r²SCAN-L predicts that LaCoAl (C2/m) has a DOS near EF (about ±0.2 eV) of 0.672 states/eV per atom.
BLYP predicts that the (101) surface of tetragonal IrPtSn4 (P4/mmm, No. 123) (t_film = 3.7 Å) (remark: doubtful) has a DOS near EF (about ±0.2 eV) of 0.685 states/eV per atom.
DFT (PBEsol) predicts that the (100) surface of monoclinic Pt4CuSn (C2/m, No. 12) (t_film = 4.4 Å) (remark: doubtful) has a DOS near EF (about ±0.2 eV) of 1.053 states/eV per atom.
DFT (PBEsol) gives the (001) surface of monoclinic Ag2Zn8Ga (C2/m, No. 12) (t_film = 12.7 Å) a DOS near EF (about ±0.2 eV) of 0.270 states/eV per atom.
HSE06 hybrid DFT predicts that the (001) surface of BaY3Ru (Pmma) (6.6 Å film) has a DOS near EF (about ±0.2 eV) of 1.080 states/eV per atom.
HSE06 hybrid DFT gives the (101) surface of tetragonal NiAuSn4 (P4/mmm, No. 123) (t_film = 11.2 Å) (remark: doubtful) a DOS near EF (about ±0.2 eV) of 0.359 states/eV per atom.
r²SCAN+D3(BJ) gives a 2D form of monoclinic NbMoS2Se2 (Cm, No. 8) (layer number N = 1) a DOS near EF (about ±0.2 eV) of 0.497 states/eV per atom.
optB88-vdW predicts that a film, in (0001) orientation, of Mg6Ir2Rh (~8 Å thick, indexed on the ordered crystal's axes, outermost Mg replaced by Hg) has a DOS near EF (about ±0.2 eV) of 0.471 states/eV per atom.
r2SCAN meta-GGA gives a (001) film of NiSi (about 8 Å thick, with Co for the outermost Ni) a DOS near EF (about ±0.2 eV) of 0.387 states/eV per atom.
r2SCAN meta-GGA predicts that the (110) surface of tetragonal VPtGa (I4mm, No. 107) (t_film = 3.9 Å) has a DOS near EF (about ±0.2 eV) of 0.926 states/eV per atom.
r²SCAN+D3(BJ)-ATM gives tetragonal SrCuGe (I4_1md, No. 109) a DOS near EF (about ±0.2 eV) of 0.435 states/eV per atom.
vdW-DF predicts that tetragonal BaAu2 (I4_1/amd, No. 141) has a DOS near EF (about ±0.2 eV) of 0.375 states/eV per atom.
HSEsol predicts that the (10-10) surface of Pd6Sb2P (P-62m) (18.0 Å film) has a DOS near EF (about ±0.2 eV) of 0.343 states/eV per atom.
HLE17 predicts that rhombohedral FeNi6 (R-3, No. 148) has a DOS near EF (about ±0.2 eV) of 1.091 states/eV per atom, a spin polarization near the Fermi level of -77.91 % and a maximum local spin moment of 3.075 Bohr magnetons.
MS-B86bl predicts that the (110) surface of cubic MgAgSn (F-43m, No. 216) (t_film = 13.7 Å) has a DOS near EF (about ±0.2 eV) of 0.484 states/eV per atom.
DFT (PBEsol) gives a film, in (110) orientation, of IrIn2 (slab thickness of about 9 Å) (remark: doubtful) a DOS near EF (about ±0.2 eV) of 0.469 states/eV per atom.
r²SCAN+D3(BJ)-ATM predicts that the (010) surface of orthorhombic V3Mo2Ru (Cmmm, No. 65) (t_film = 12.8 Å) has a DOS near EF (about ±0.2 eV) of 0.727 states/eV per atom.
HSE06 hybrid DFT predicts that the (0001) surface of trigonal In2Sn7 (P-31m, No. 162) (t_film = 8.6 Å) has a DOS near EF (about ±0.2 eV) of 0.415 states/eV per atom.
HSE06 hybrid DFT predicts that the (100) surface of tetragonal CoCu3Al5 (I-4m2, No. 119) (t_film = 8.0 Å) has a DOS near EF (about ±0.2 eV) of 0.257 states/eV per atom, a spin polarization near the Fermi level of -10.81 % and a maximum local spin moment of 1.708 Bohr magnetons.
r²SCAN+SOC predicts that hexagonal Zr3Ir2AuAl3 (P-62m, No. 189) has a DOS near EF (about ±0.2 eV) of 0.258 states/eV per atom.
HSE06 hybrid DFT predicts that the (100) surface of monoclinic TiTa2W2Mo4 (C2/m, No. 12) (t_film = 19.2 Å) has a DOS near EF (about ±0.2 eV) of 0.514 states/eV per atom.
r2SCAN meta-GGA predicts that the (001) surface of V2MnPd6 (C2/m) (7.7 Å film) has a DOS near EF (about ±0.2 eV) of 0.630 states/eV per atom, a spin polarization near the Fermi level of 41.39 % and a maximum local spin moment of 4.138 Bohr magnetons.
HSE12 gives the (010) surface of orthorhombic YNiGa (Pnma, No. 62) (t_film = 8.5 Å) a DOS near EF (about ±0.2 eV) of 0.396 states/eV per atom.
r²SCAN+SOC predicts that the (110) surface of cubic YbPdBi (F-43m, No. 216) (t_film = 11.7 Å) (remark: doubtful) has a DOS near EF (about ±0.2 eV) of 5.434 states/eV per atom.